When the reaction O-[C6H15Si]* + Ru(EtCp)2 → O-Ru(EtCp)* + [C6H15Si]EtCp (Ru(EtCp)2 = bis(ethylcyclopentadienyl)ruthenium) at a full inhibitor layer of butyl(dimethylamino)dimethylsilane (bound by SiMe2(nBu)(NMe2) + H* → SiC6H15* + C2H7N; 0.7 per nm²) on methyl-terminated amorphous SiO₂ with residual OH (2.8 Si-CH₃ and 1.4 OH per nm²), a model of SiOCH (1.45 nm² slab cell, gas phase at 10 Pa) is calculated with transition-state theory on rev-vdW-DF2//r2SCAN+rVV10 (remark: not checked against measurements; a higher saddle may lie on the way; from a constrained structure, not a true saddle; one patch of a glass that a learned potential made; the slab may have a lower form; with estimated vibrations), the log10 of the net turnover frequency in s⁻¹ at 150 °C, neglecting competing reactions is -37.3, the log10 of the net turnover frequency in s⁻¹ at 250 °C, neglecting competing reactions is -30.3 and the log10 of the net turnover frequency in s⁻¹ at 350 °C, neglecting competing reactions is -25.6.
When the reaction RuO4 → RuO4* (in which the surface's N-Si bond parts) on a-Si₃N₄ with 4.3 F/nm² and 4.3 NH/nm² (1.16 nm² slab cell, gas phase at 10 Pa) is calculated with transition-state theory on HSE06-D3(BJ)//r2SCAN+rVV10 (remark: r2SCAN+rVV10 missed its lab check on sticking probabilities; its edge-sharing tetrahedra may be unusually reactive; its electronic state is in doubt; one patch of a glass that a learned potential made; the product can fall back, so it assumes a further step that takes 1 s; the slab has a lower form; with estimated vibrations), the log10 of the net turnover frequency in s⁻¹ at 150 °C, neglecting competing reactions is -11.2, the log10 of the net turnover frequency in s⁻¹ at 250 °C, neglecting competing reactions is -9.1, the log10 of the net turnover frequency in s⁻¹ at 350 °C, neglecting competing reactions is -8.4 and the log10 of the net turnover frequency in s⁻¹ at 450 °C, neglecting competing reactions is -9.0.
We ran transition-state theory on rev-vdW-DF2//r2SCAN+rVV10 on the reaction Ru(dmbd)(CO)3 → Ru(dmbd)(CO)2* + CO* (Ru(dmbd)(CO)3 = tricarbonyl(2,3-dimethylbutadiene)ruthenium) at a full inhibitor layer of ethanol (bound by EtOH → C2H5O* + ½ H2; 5.7 per nm²) on bare Ru(0001) surface (1.57 nm² slab cell, gas phase at 10 Pa) (remark: not checked against measurements; from a constrained structure, not a true saddle; the inhibitors move aside, over an unknown barrier; the top may be a constrained point on the way into the layer; with estimated vibrations) and found that its log10 of the net turnover frequency in s⁻¹ at 150 °C, neglecting competing reactions is -16.4, its log10 of the net turnover frequency in s⁻¹ at 250 °C, neglecting competing reactions is -13.7 and its log10 of the net turnover frequency in s⁻¹ at 350 °C, neglecting competing reactions is -11.9.
We ran transition-state theory on r2SCAN+rVV10 on the reaction Hf(NMe2)4 → Hf(NMe2)3* + NMe2* (Hf(NMe2)4 = tetrakis(dimethylamido)hafnium) at a full inhibitor layer of pyrrole (bound by pyrrole → C4H4N* + ½ H2; 4.7 per nm²) on bare W(110) surface (1.48 nm² slab cell, gas phase at 10 Pa) (remark: not checked against measurements; from a constrained structure, not a true saddle; the final products' energy is unknown; with estimated vibrations) and found that its log10 of the net turnover frequency in s⁻¹ at 150 °C, neglecting competing reactions is -54.0, its log10 of the net turnover frequency in s⁻¹ at 250 °C, neglecting competing reactions is -45.0 and its log10 of the net turnover frequency in s⁻¹ at 350 °C, neglecting competing reactions is -38.9.
When the reaction O-H* + Mo(MeCp)(CO)2(NO) → O-Mo(CO)2(NO)* + MeCpH (Mo(MeCp)(CO)2(NO) = dicarbonyl(methylcyclopentadienyl)(nitrosyl)molybdenum) at a full inhibitor layer of aniline (bound by aniline + OH* → C6H6N* + H2O; 4.5 per nm²) on amorphous Al₂O₃ surface bearing 7.2 OH groups per nm² (1.11 nm² slab cell, gas phase at 10 Pa) is calculated with transition-state theory on ωB97M-V//r2SCAN+rVV10 (remark: not checked against measurements; from a constrained structure, not a true saddle; one patch of a glass that a learned potential made; the final products' energy is unknown; the slab has a lower form; with estimated vibrations), the log10 of the net turnover frequency in s⁻¹ at 150 °C, neglecting competing reactions is -83.2, the log10 of the net turnover frequency in s⁻¹ at 250 °C, neglecting competing reactions is -67.7 and the log10 of the net turnover frequency in s⁻¹ at 350 °C, neglecting competing reactions is -57.2.
We ran transition-state theory on optB88-vdW//r2SCAN+rVV10 on the reaction [C4H9S]* + HfCp2Me2 → Me* + [C4H9S]Hf(C5H5)2Me (HfCp2Me2 = bis(cyclopentadienyl)dimethylhafnium) at a full inhibitor layer of butanethiol (bound by BuSH + OH* → C4H9S* + H2O; 3.3 per nm²), less one molecule per cell, on amorphous HfO₂ surface bearing 6.7 OH groups per nm² (1.19 nm² slab cell, gas phase at 10 Pa) (remark: not checked against measurements; an unconfirmed saddle; one patch of a glass that a learned potential made; with estimated vibrations) and found that its log10 of the net turnover frequency in s⁻¹ at 150 °C, neglecting competing reactions is -13.5, its log10 of the net turnover frequency in s⁻¹ at 250 °C, neglecting competing reactions is -10.0 and its log10 of the net turnover frequency in s⁻¹ at 350 °C, neglecting competing reactions is -7.7.